Computed values

orthorhombic Sr2Al6O11 in #58; r2SCAN; self-trapped hole (STH) level above Ev: 2.74 eV; self-trapped hole (STH) binding energy: 1.217 eV
monoclinic diselenium pentoxide (Se2O5) in #14; r²SCAN+rVV10; self-trapped hole (STH) level above Ev: 2.14 eV; self-trapped hole (STH) binding energy: 0.737 eV